HSE06 hybrid DFT run on 4H-CSi, Be-on-Si substitution neighboring a F-on-C substitution (BeSi–FC), 4H polytype, charge 0, spin 1/2, on the hexagonal site of Si and the quasi-cubic site of C, about C1 symmetry, nucleus: C with 4 Si at 1.88 to 1.89 Å, 4.6 Å from the atom with the most spin (remark: this charge is never the stable one) finished: principal ¹³C hyperfine value (smallest in size) = 16.1 MHz, principal ¹³C hyperfine value (middle in size) = 16.2 MHz, principal ¹³C hyperfine value (largest in size) = 20.1 MHz, core-polarization part of the isotropic ¹³C hyperfine coupling = -1.01 MHz